Simulation summary

Formula  Case  Theory  Remark  ⁴³Ca Fermi contact coupling [MHz]  Anisotropic ⁴³Ca hyperfine constant b (A∥ = a + 2b) [MHz]
hexagonal GaN  nearest-neighbor Al_Ga–Ca_Ga pair, charge +1, spin 1, about C1 symmetry, nucleus: Ca with 4 N at 2.19 to 2.27 Å, part of the defect, 2.27 Å from the atom with the most spin  DD-PBE0 on HSE06 geometries  the isotropic part lacks core polarization  -9.95  2.91